First-principles data

LC-ωPBE-D3(BJ)/SMD//B3LYP-D4 gives HF-mediated Sn–O bond scission in the SnO2 model cluster Sn(OH)3-OSn(OH)3 in water (no further explicit waters, etchant at 1 mol/L, a path on which the metal first binds the new group) (remark: this method missed its lab check; includes the metal's uptake of water; the metal may hold too few waters; forms with a further bridge, which can be much lower, were left out) a G_rel of the reactant complex (RC) at 25 °C, with the infinitely separated reactants set to zero of -0.6 kJ mol⁻¹, a ΔG of the first intermediate (bond unbroken, new non-aqua ligand on the metal) vs. separated reactants at 25 °C of -52.3 kJ mol⁻¹, a Gibbs energy ΔG of transition state 2 (transfer of hydrogen) relative to the infinitely separated reactants at 25 °C of 12.0 kJ mol⁻¹, a relative Gibbs energy ΔG of INT2 (bond uncleaved, incoming non-water group bound to the metal, 25 °C, separated reactants as zero) of -48.1 kJ mol⁻¹, a free energy at 25 °C of the third activated complex (cleavage of the Sn-O bond) with the separated reactants taken as zero of -0.8 kJ mol⁻¹ and a free energy of the product complex with respect to the isolated reactants at 25 °C of -7.6 kJ mol⁻¹.
ωB97M-V/SMD//B3LYP-D4 gives the oxidation by CH3COOOH in aqueous solution of the Ge–Si bond in SiGe under native oxide (modeled as a Ge(OSiH3)3-SiH3 cluster) (stepwise oxidation mechanism, 3 additional explicit waters, etchant concentration 1 mol/L) (remark: this method missed its lab check) a G_rel of the reactant complex (RC) at 25 °C, with the infinitely separated reactants set to zero of 19.0 kJ mol⁻¹, a relative Gibbs free energy of Int1 (bond unbroken, 25 °C, separated reactants = 0) of 19.0 kJ mol⁻¹, a relative Gibbs energy of TS2 (Ge-Si cleavage and H transfer, 25 °C, separated reactants = 0) of 24.4 kJ mol⁻¹, a Gibbs energy of the second reaction intermediate referenced to the infinitely separated reactants (after bond scission, with no group in its place, 25 °C) of -8.4 kJ mol⁻¹, a Gibbs energy of the third transition state relative to the separated reactants (2 Ge-O bonds form and O-O breaks, 25 °C) of 47.8 kJ/mol and a free energy of the product complex with respect to the isolated reactants at 25 °C of -421.3 kJ mol⁻¹.
ωB97M-V/SMD//B3LYP-D4 predicts that F⁻-induced Sn–N scission under aqueous conditions in the Sn(OH)3-NHSn(OH)3 cluster model of an oxidized tin nitride surface (3 additional explicit water molecules, 1 M etchant, pathway in which the metal first binds the incoming group) (remark: this method missed its lab check; includes the metal's uptake of water; the metal may hold too few waters; forms with a further bridge, which can be much lower, were left out) has a G_rel of the reactant complex (RC) at 25 °C, with the infinitely separated reactants set to zero of -84.4 kJ mol⁻¹, a ΔG of TS1 for Sn-F bond formation at 25 °C with respect to the separate reactants of -68.5 kJ mol⁻¹, a relative Gibbs energy ΔG of the intermediate (bond uncleaved, incoming non-water group bound to the metal, 25 °C, separated reactants as zero) of -126.0 kJ mol⁻¹, a G(TS2) − G(separated reactants) for the Sn–N bond-breaking step at 25 °C of -54.2 kJ mol⁻¹ and a free energy of the product complex with respect to the isolated reactants at 25 °C of -119.3 kJ mol⁻¹.
DLPNO-CCSD(T)/CBS//B3LYP-D4 plus ωB97M-V/SMD solvation gives the aqueous cleavage of the Si-H bond of Si(SiH3)(PH2)(OH)-H (a cluster model of silicon with phosphorus) by water (3 further explicit waters, in pure water, associative path) (remark: this method missed its lab check) a G_rel of the reactant complex (RC) at 25 °C, with the infinitely separated reactants set to zero of 14.7 kJ mol⁻¹, a Gibbs free energy change for forming the intermediate adduct from the separated reactants at 25 °C of 92.1 kJ mol⁻¹, a ΔG_TS2 (Si-H breaking + H transfer, T = 25 °C, relative to the free reactants) of 110.7 kJ mol⁻¹ and a free energy of the product complex with respect to the isolated reactants at 25 °C of -62.6 kJ mol⁻¹.